Calculated properties

compound; system; theory; remark; potential energy relative to the slab at rest and the projectile at infinity [eV]
pristine Pt(111); one impact of a neutral 6.8 eV Xe atom, projectile launched 45° from the normal, aimed to miss one top-layer platinum atom by 1.09 Å and another by 1.00 Å, 0 K substrate, taken when the projectile feels the strongest force; r2SCAN meta-GGA; "not checked against measurements; one trajectory, not a mean"; 3.09
bare W(100); one impact of a neutral 25 eV He atom, incident along the normal, on a line that passes 1.87 Å from W at the top and 1.94 Å from W at the top, slab at 0 K, at the moment of the greatest force on the projectile; PBEsol on r2SCAN geometries; "not checked against measurements; one trajectory, not a mean"; 22.71
Si(100)-(2×1) surface with all dimers doubly occupied by Br (one per dimer atom); one impact of a neutral 15 eV Ar atom, incident along the normal, aimed at a point 0.1 Å from the highest atom, which is Br, on a line that passes 0.10 Å from Br 2.1 Å above the top and 0.70 Å from Si at the top, slab at 0 K, at the moment of the greatest force on the projectile; r2SCAN+rVV10 on r2SCAN geometries; "not checked against measurements; one trajectory, not a mean"; 10.67